First-principles data

With r2SCAN meta-GGA, we obtain for a Zn atom (with a share of the trapped electrons; neighbours O at 1.99, 2.02, 2.04 and 2.19 Å; nearest metal In at 2.73 Å; 2.15 Å from the defect) at an O vacancy (charge 0; the missing O was bonded to 2 In, 1 Ga and 1 Zn; nearest metals In at 2.1 Å, Zn at 2.2 Å, In at 2.3 Å, Ga at 2.4 Å and Zn at 3.3 Å) in a-InGaZnO4 (remark: not checked against measurements; a learned potential made the glass; with the core hole its sign may differ) an initial-state Zn 1s binding-energy shift (relative to its element's mean in the defect-free film) of 0.37 eV and an initial-state Zn 1s binding-energy shift (relative to the same atom without the defect) of 0.86 eV.